Calculated properties

HSE06+D3 predicts that Al2SiTe in I-42d has a calculated least direct gap of 1.51 eV, a calculated band gap with spin-orbit coupling of 1.39 eV, a density of 3.43 g/cm³ and an energy above competing phases of 70 meV/atom.

r2SCAN+rVV10 predicts that sodium manganese sulfide (Na2MnS2) in Ibam has a net magnetic moment of 0.0 μB per atom.

r2SCAN+rVV10 predicts that Lu3AlO6 in Cmc21 has a bulk modulus of 170 GPa.

r2SCAN+U predicts that zirconium vanadium oxide (ZrVO3) in R3c has a free path beyond which half of the heat is carried at 300 K by the Boltzmann equation in r2SCAN+U of 65.8 nm and a share of the heat-carrying phonons' scattering that is by four-phonon collisions at 300 K by the Boltzmann equation in r2SCAN+U of 3.0 %.

r2SCAN+U gives gadolinium copper oxide (Gd3CuO6) in R-3 (remark: the magnetic order is undecided) a net magnetic moment of 1.9 μB per atom.

r2SCAN+rVV10 predicts that the intermetallic CaCuAl4 (041) surface in Cmcm has a surface energy of 1.2 J/m².

r2SCAN+rVV10 with independent particles and HSE06's gap, at long wavelengths predicts that chalcopyrite MgGeAs2 has a long-wave birefringence by independent particles of 0.067 and a long-wave refractive index by independent particles of 3.13.

r2SCAN+rVV10 gives SnSbSe3 in R3m a density of 6.01 g/cm³, an energy above competing phases of 49 meV/atom, a cohesive energy of 3.20 eV/atom and a states at Fermi level of 0.57 per eV per atom.

r2SCAN meta-GGA predicts that the (150) surface of titanium iridium oxide (Ti3IrO) in Cmcm has a surface energy of 2.1 J/m².

r2SCAN meta-GGA predicts that SnCaGeO5 in P-1 has a density of 5.06 g/cm³ and a cohesive energy of 5.23 eV/atom.

r2SCAN+rVV10 gives tin sulfide (SnS2) in Fdd2 a formation energy of -0.4 eV per atom. Experimentally, SnS2 (hexagonal, P-3m1) has a formation enthalpy of -153.6 kJ/mol (298.15 K).

r2SCAN+U gives the (10-2) surface of radium magnesium chromium fluoride (RaMgCrF7) in P2_1/c (no spin) an ionization potential of 6.7 eV.

r2SCAN, with independent particles predicts that Ba3Ni2O6 in I4/mmm has a film's extinction coefficient k at 365 nm of 0.52 and a film's refractive index n at 365 nm of 1.72.

r2SCAN meta-GGA predicts that magnesium titanium oxide (Mg2TiO4) in C2/m has a net magnetic moment of 0.0 μB per atom.

r2SCAN meta-GGA predicts that intermetallic Y3RuCu2 in P-3m1 (spin-orbit: if heavy) has a phonon-limited resistivity at 300 K along the best direction in r2SCAN, with any correction for spin-orbit coupling of 16.55 μΩ cm, a ratio of the highest to the lowest resistivity by direction in r2SCAN, with any correction for spin-orbit coupling of 1.16, a phonon-limited resistivity at 77 K by Ziman's formula of 3.45 μΩ cm, a rise of the phonon-limited resistivity with temperature at 300 K in r2SCAN, with any correction for spin-orbit coupling of 0.349 % per K, a Drude lifetime of the electrons at 300 K in r2SCAN, with any correction for spin-orbit coupling of 10.9 fs and a plasma energy in r2SCAN, with any correction for spin-orbit coupling of 4.97 eV.

Boltzmann equation in the hybrid HSE06 gives θ-Al2O3 (temperature: 300) a mean lattice thermal conductivity at 300 K by the Boltzmann equation in HSE06 of 36.92 W/(m K), a lattice thermal conductivity in its worst direction at 300 K by the Boltzmann equation in HSE06 of 27.44 W/(m K), a ratio of the best direction's lattice thermal conductivity to the worst's at 300 K by the Boltzmann equation in HSE06 of 1.78, a mean width of the phonons, as a share of their frequency, at 300 K by the Boltzmann equation in HSE06 of 0.73 % and a share of the lattice thermal conductivity that is tunnelling between modes at 300 K by the Boltzmann equation in HSE06 of 1.22 %. When Al2O3 (phase not stated) is measured, the thermal conductivity is 40 W/(m K) (single crystal, 300 K).